Simulation summary

an O vacancy with added 2 H near the interface of amorphous SiO2 on amorphous InGaZnO4, 3.1 Å into the amorphous InGaZnO4 from interface 2 by DFT-HSE06 (remark: one site in one model; a lower structure may be missing; the passivant doesn't stay bonded at the defect; an unsure charge correction; not checked against measurements) => energy released on binding 2 free H atoms, for EF = E_VBM of amorphous InGaZnO4 10.31 eV, E_bind(2 H) referenced to free atoms, positive for binding, at EF = midgap of a-InGaZnO4 7.69 eV
oxygen vacancy with 2 incorporated hydrogen atoms near the interface of amorphous HfO2 on amorphous SiO2, 5.5 Å into the a-HfO2 from interface 1 by DFT-r2SCAN (remark: one site in one model; not checked against measurements) => binding energy against dissociation into 2 free H atoms (positive = bound), with charge +1 conserved 4.58 eV, binding energy against dissociation into 2 free H atoms (positive = bound), with charge 0 conserved 6.58 eV, Eb relative to 2 free H atoms (positive if bound), EF at the CBM of a-HfO2 6.58 eV
(V_O + 2H) defect near the interface of orthorhombic Hf0.5Zr0.5O2(100) on an amorphous SiO2 layer, in o-Hf0.5Zr0.5O2, 1.8 Å away from interface 1 by DFT-r2SCAN (remark: one site in one model; the defect moves or rebonds away from this site; the passivant doesn't stay bonded at the defect; not checked against measurements) => binding energy (positive if bound) relative to 2 free H atoms (Fermi level at the VBM of orthorhombic Hf0.5Zr0.5O2) 8.80 eV, binding energy (positive if bound) relative to 2 free H atoms (Fermi level at mid-gap of orthorhombic Hf0.5Zr0.5O2) 4.35 eV
V_O carrying 2 extra H atoms near the interface of HfO2/SiO2 on a Si0.75Ge0.25(001) substrate strained to Si, 1.3 Å deep in amorphous SiO2, taking interface 1, its contact with the top (001) face of Si0.75Ge0.25, as the origin by DFT-HSE06 (remark: one site in one model; not checked against measurements) => binding energy against dissociation into 2 free H atoms (positive = bound), with charge +2 conserved 4.80 eV, binding energy against dissociation into 2 free H atoms (positive = bound), with charge 0 conserved 5.94 eV, binding energy relative to 2 free H atoms (positive if bound), Fermi level at the VBM of Si0.75Ge0.25 5.94 eV, binding energy of 2 H atoms with respect to free atoms, positive for bound, Fermi level at the middle of the Si0.75Ge0.25 band gap 5.94 eV, binding energy of 2 H atoms with respect to free atoms, positive for bound, Fermi level at the Si0.75Ge0.25 conduction-band edge 5.94 eV
complex of one oxygen vacancy and 2 hydrogen atoms near the interface of Al2O3 on the cation-terminated In0.5Ga0.5As(001) surface, 0.1 Å inside In0.5Ga0.5As from interface 1, the cation-terminated top In0.5Ga0.5As (001) surface capped by Al2O3 by DFT-HSE06 (remark: one site in one model; not checked against measurements) => binding energy against dissociation into 2 free H atoms (positive = bound), with charge +2 conserved 5.54 eV, binding energy against dissociation into 2 free H atoms (positive = bound), with charge +1 conserved 4.47 eV, binding energy against dissociation into 2 free H atoms (positive = bound), with charge 0 conserved 4.10 eV, binding energy relative to 2 free H atoms (positive if bound), Fermi level at the VBM of In0.5Ga0.5As 5.03 eV, binding energy of 2 H atoms with respect to free atoms, positive for bound, Fermi level at the middle of the In0.5Ga0.5As band gap 4.51 eV, binding energy of 2 H atoms with respect to free atoms, positive for bound, Fermi level at the In0.5Ga0.5As conduction-band edge 4.10 eV
O vacancy with added 2 H near the interface of amorphous Al2O3 on SnO(001), at a depth of 2.7 Å in the SnO from interface 1 by HSE06+D3(BJ) (remark: one site in one model; not checked against measurements) => binding energy against dissociation into 2 free H atoms (positive = bound), with charge 0 conserved 4.44 eV
oxygen vacancy with 2 incorporated hydrogen atoms near the interface of amorphous La2O3 on amorphous SiO2, 1.8 Å into the a-La2O3 from interface 1 by DFT-HSE06 (remark: one site in one model; the defect moves or rebonds away from this site; a lower structure may be missing; includes a wider rearrangement of the stack; not checked against measurements) => binding energy against dissociation into 2 free H atoms (positive = bound), with charge +2 conserved 4.87 eV
V_O–2H complex near the a-SiO2/β-Ga2O3(-201) interface, 1.0 Å inside β-phase Ga2O3 from interface #1 by HISS (remark: one site in one model; includes a wider rearrangement of the stack; its depth differs with its charge; not checked against measurements) => binding energy against dissociation into 2 free H atoms (positive = bound), with charge +2 conserved 5.23 eV, binding energy against dissociation into 2 free H atoms (positive = bound), with charge +1 conserved 5.14 eV
indium vacancy with 2 incorporated hydrogen atoms near the interface of amorphous HfO2 on amorphous In2O3, 0.8 Å into the a-In2O3 from interface 1 by DFT-HSE06 (remark: one site in one model; includes a wider rearrangement of the stack; not checked against measurements) => energy released on binding 2 free H atoms, for EF = E_VBM of amorphous In2O3 10.73 eV, E_bind(2 H) referenced to free atoms, positive for binding, at EF = midgap of a-In2O3 8.75 eV
a Si vacancy with added 2 H near the interface of Si4O5N2 on Si(001), 1.0 Å into the Si from interface 1 by DFT-r2SCAN (remark: one site in one model; its rebonding leaves an atom further out short of a bond; not checked against measurements) => binding energy against dissociation into 2 free H atoms (positive = bound), with charge +2 conserved 5.28 eV
Ga vacancy with added 2 H near the interface of Al2SiO5 on GaN(0001), 3.5 Å deep in GaN, interface 1, Ga-face (0001) GaN/Al2SiO5 by DFT-r2SCAN (remark: one site in one model; not checked against measurements) => binding energy against dissociation into 2 free H atoms (positive = bound), with charge 0 conserved 9.46 eV, binding energy against dissociation into 2 free H atoms (positive = bound), with charge -1 conserved 9.67 eV, binding energy of 2 H atoms with respect to free atoms, positive for bound, Fermi level at the GaN conduction-band edge 8.27 eV
(V_O + 2H) defect near the interface of Al2O3 with the Al0.25Ga0.75N(0001) substrate, Al2O3/Al0.25Ga0.75N interface #1 (Ga-polar, (0001)), 0.8 Å on the amorphous Al2O3 side by DFT-HSE06 (remark: one site in one model; the passivant doesn't stay bonded at the defect; not checked against measurements) => binding energy against dissociation into 2 free H atoms (positive = bound), with charge +1 conserved 3.61 eV